DFT results

Compound & Space group & Method & Result \\
\hline
C$_{13}$H$_{16}$O$_{4}$ & P$\bar{1}$, No. 2 & r²SCAN + SOC & valence spin splitting 0.00 meV; valence spin splitting coefficient α 0.00 eV Å; conduction spin splitting 0.00 meV; conduction spin splitting coefficient α 0.00 eV Å \\
KNaAuBi & P2$_{1}$/m, No. 11 & r²SCAN + SOC & valence spin splitting 0.00 meV; valence spin splitting coefficient α 0.00 eV Å; conduction spin splitting 0.00 meV; conduction spin splitting coefficient α 0.00 eV Å \\
CsK$_{2}$PdF$_{5}$ & P4/mbm, No. 127 & r²SCAN + SOC & valence spin splitting 0.00 meV; valence spin splitting coefficient α 0.00 eV Å; conduction spin splitting 0.00 meV; conduction spin splitting coefficient α 0.00 eV Å \\
C$_{4}$H$_{8}$K$_{2}$N$_{4}$NiO$_{10}$ & P2$_{1}$/c, No. 14 & r²SCAN + SOC & valence spin splitting 0.00 meV; valence spin splitting coefficient α 0.00 eV Å; conduction spin splitting 0.00 meV; conduction spin splitting coefficient α 0.00 eV Å \\
C11H11N3O & P-1 & r²SCAN + SOC & valence spin splitting 0.00 meV; valence spin splitting coefficient α 0.00 eV Å; conduction spin splitting 0.00 meV; conduction spin splitting coefficient α 0.00 eV Å \\
C8H18N3S3V & P21 & r²SCAN + SOC & valence spin splitting 0.00 meV; conduction spin splitting 0.00 meV \\
Ba$_{2}$SrGe$_{12}$O$_{27}$ & C2, No. 5 & r²SCAN + SOC & valence spin splitting 0.00 meV; conduction spin splitting 0.00 meV \\
lautarite (calcium iodate) & - & r²SCAN + SOC & valence spin splitting 0.00 meV; valence spin splitting coefficient α 0.00 eV Å; conduction spin splitting 0.00 meV; conduction spin splitting coefficient α 0.00 eV Å \\
C$_{14}$H$_{16}$N$_{2}$O$_{8}$Zn & P$\bar{1}$, No. 2 & r²SCAN + SOC & valence spin splitting 0.00 meV; valence spin splitting coefficient α 0.00 eV Å; conduction spin splitting 0.00 meV; conduction spin splitting coefficient α 0.00 eV Å \\
Rb$_{2}$Ti$_{3}$O$_{7}$ & P2$_{1}$/m, No. 11 & r²SCAN + SOC & valence spin splitting 0.00 meV; valence spin splitting coefficient α 0.00 eV Å; conduction spin splitting 0.00 meV; conduction spin splitting coefficient α 0.00 eV Å \\
Ca$_{6}$As$_{2}$PCl$_{3}$ & C2/m, No. 12 & r²SCAN + SOC & valence spin splitting 0.00 meV; valence spin splitting coefficient α 0.00 eV Å; conduction spin splitting 0.00 meV; conduction spin splitting coefficient α 0.00 eV Å \\
C6H15ClN4O2 & P1 & r²SCAN + SOC & valence spin splitting 14 meV; conduction spin splitting 0.00 meV \\